Ca5Mn2O7 in Immm by r2SCAN+U → net magnetic moment μ 0.00 μB per atom
beta-As2Te3 in R-3m by r2SCAN+D4 → computed minimum direct band gap 0.38 eV; vs observed: As2Te3 (C2/m): band gap = 1.0 eV (298 K)
NiSc6Si3 in Amm2, orthorhombic by PBE → density 3.58 g/cc, E_hull (compound itself excluded from the hull) 64 meV atom⁻¹, energy of cohesion 4.97 eV atom⁻¹, Fermi-level density of states 0.95 per eV per atom
Al2AsBiO6 in P-1, triclinic by r2SCAN+rVV10 → enthalpy of formation -2.34 eV atom⁻¹
Ir3Mg2PtTa2 in P4_2/mcm, tetragonal by PBE → net magnetic moment μ 0.00 μB per atom
MnO4Ti2 in I4_1/a, tetragonal by r2SCAN+U → average volume per atom 11.6 Å³ per atom
MnMoP in Pnma, orthorhombic by r2SCAN → density 7.87 g/cc, E_hull (compound itself excluded from the hull) 16 meV atom⁻¹, energy of cohesion 4.58 eV atom⁻¹, Fermi-level density of states 0.55 per eV per atom
N2SeZr2 in P-3m1, trigonal by r2SCAN+rVV10 → net magnetic moment μ 0.00 μB per atom
SrCrO2 in P4/mmm by r2SCAN+U+rVV10 → density 5.29 g/cc, E_hull (compound itself excluded from the hull) 28 meV atom⁻¹
wurtzite MnO in P63mc by PBE → net magnetic moment μ 0.00 μB per atom
CsRbI2 in R-3m by HSE06 → average volume per atom 55.9 Å³ per atom
AgCrF6Rb2 in Fm-3m, cubic by r2SCAN+U → density 4.62 g/cc, E_hull (compound itself excluded from the hull) -35 meV atom⁻¹
CsH3Mg in R-3m, rhombohedral by r2SCAN → average volume per atom 16.2 Å³ per atom
CeCuRu in Cmcm, orthorhombic by the learned potential PET-OMATPES, at its own relaxed structure and not DFT's → MLIP-relaxed volume 17.96 Å³ per atom, MLIP formation energy (MLIP-relaxed structures) -0.253 eV atom⁻¹, machine-learned force field energy above the hull of competing phases at MLFF-optimised geometries 43 meV atom⁻¹
Li2Mg6Tm in P-31m, trigonal by r2SCAN (remark: 4f moments left out; the magnetic order is undecided) → maximum atomic magnetic moment μ_max 0.08 μB, μ_0M_s 0.01 T, absolute spin polarisation at the Fermi level 6 %, magnetic energy difference ΔE = E_other − EFM (lowest-energy other order) 1 meV per magnetic atom
GaGeNi in F-43m, cubic by r2SCAN → bulk modulus 120 GPa
AsCZr2 in P6_3/mmc, hexagonal by r2SCAN → average volume per atom 16.5 Å³ per atom
AlF3 (aluminium trifluoride) in Pm-3m, cubic by r2SCAN+rVV10 → enthalpy of formation -3.89 eV atom⁻¹; vs observed: AlF3 (R-3c): formation enthalpy = -1497 kJ/mol (single crystal, 298 K)
Cu2ZnAl2Te5 in C2 by r2SCAN → net magnetic moment μ 0.00 μB per atom
LaNSZn in P3m1, trigonal by r2SCAN+rVV10 → density 5.37 g/cc, energy of cohesion 4.83 eV atom⁻¹
CaMnC in P42/nnm by r2SCAN → enthalpy of formation 0.05 eV atom⁻¹
BiIrZr in F-43m, cubic by r2SCAN+rVV10 → density 12.35 g/cc, energy of cohesion 6.15 eV atom⁻¹
A-site-ordered perovskite Cu3Fe4O12Sr by r2SCAN+U → maximum atomic magnetic moment μ_max 3.83 μB, μ_0M_s 0.00 T, absolute spin polarisation at the Fermi level 0.0 %, magnetic energy difference ΔE = E_other − EFM (lowest-energy other order) -24 meV per magnetic atom
AlBi2IS4 in C2/m, monoclinic by optB86b-vdW → average volume per atom 25.5 Å³ per atom